Formula  Space group  Functional  Result
tetragonal AuScAs$_{2}$  P4/nmm, #129  DFT (r2SCAN)  interband ε2 (3 eV) 18; interband ε2 (5 eV) 7.8
monoclinic Ga$_{2}$Cu$_{3}$La$_{2}$  C2/m, #12  DFT (r2SCAN)  interband ε2 (0.5 eV) 67; interband ε2 (0.75 eV) 49; interband ε2 (1 eV) 47; interband ε2 (1.25 eV) 33; interband ε2 (1.5 eV) 24; interband ε2 (2 eV) 13
Zr3Te  P21/m  DFT (r2SCAN)  interband ε2 (0.5 eV) 62; interband ε2 (0.75 eV) 48; interband ε2 (1 eV) 34; interband ε2 (1.25 eV) 28; interband ε2 (1.5 eV) 24; interband ε2 (2 eV) 21
rhombohedral Pt$_{4}$BiTe$_{8}$  R$\bar{3}$m, #166  r2SCAN+rVV10  interband ε2 (3 eV) 8.6; interband ε2 (5 eV) 6.8